According to PBE+U, Lu2NiSi4O12 (C2/m) has a maximum local spin moment of 1.820 μ_B.

According to DFT (PBE), Cd2MnS2Se (P3m1) (on the lattice of Cd2ZnS2Se) has a maximum local spin moment of 4.323 μ_B.